First-principles data

compound & symmetry & method & result \\
\hline
La2AlSiH3 & Pm & DFT-PBEsol & D$_{calc}$ 5.17 g/cm^3; total DOS at the Fermi energy 0.12 per eV per atom \\
2H-LiNbSe$_2$ & - & DFT (r2SCAN) & clamped-ion dielectric permittivity ε(∞) 12.74; minimum optical phonon frequency at q = 0 46 cm^-1; highest zone-centre phonon wavenumber with the longitudinal-optical (LO) correction 396 cm^-1 \\
Au1 Ca1 Pd1 & Pnma & DFT (r2SCAN) & width of the hyperbolic energy window 0.00 eV; CIELAB chroma 7; CIELAB lightness 75; colour coordinate a* 2; b* component in CIE L*a*b* color space 7; lowest principal plasma energy 3.71 eV \\
Ac1 La1 O2 Te1 & Cmmm & DFT (r2SCAN) & m$_h$* along the heaviest direction 7.16 m_0; energy separation between the highest and second-highest valence bands at the VBM k-point 0.27 eV; minimum CB to CB+1 separation ΔE$_{min}$ around the CBM 0.11 eV; closest approach in energy of the top valence band to the next lower band around the VBM 0.00 eV; splitting between the spin-up and spin-down conduction band minima 0.00 eV; depth of the highest opposite-spin valence state below the valence band maximum 0.00 eV \\